{"formula": "orthorhombic MgScTiCSn", "sg": "Pmmm", "case": "+1.5% [010] uniaxial strain", "xc": "HSE06", "lowest zone-center optical phonon frequency (negative if imaginary) [cm^-1]": 123.0}
{"formula": "tetragonal In-Mn-Sn compound InMnSn", "sg": "P4/nmm", "xc": "r2SCAN", "formation energy [eV/atom]": -0.06}
{"formula": "hexagonal Ti-Pb compound Ti₃Pb", "sg": "P6₃/mmc", "xc": "r2SCAN", "electronic density of states near the Fermi level (within about 0.2 eV) [states/eV per atom]": 1.107}
{"formula": "orthorhombic Ti-Nb-V-Zn compound Ti₆Nb₂VZn₃", "sg": "Cmmm", "case": "(001) plane strained biaxially by -1.2%", "xc": "HISS", "volume per atom [Å³/atom]": 16.1}
{"formula": "orthorhombic barium titanate", "case": "[001]–[010] shear strain: +1.5%", "xc": "r2SCAN", "ΔE vs. the undeformed cell [meV per atom]": 0.171, "shear stress [GPa]": 0.280}
{"formula": "GeC", "sg": "P-6m2", "xc": "CHGNet 0.3.0 (machine-learned potential)", "lowest zone-center optical phonon frequency (negative if imaginary) [cm^-1]": 49.13}
{"formula": "Mo4Se3", "sg": "R-3m", "xc": "r2SCAN+rVV10", "calculated VBM–CBM gap [eV]": 0.00}
{"formula": "triclinic NiSe₆Br₂", "sg": "P-1", "case": "constrained to the PdSe₆Br₂ lattice", "xc": "PBE0", "calculated minimum vertical band gap [eV]": 2.531}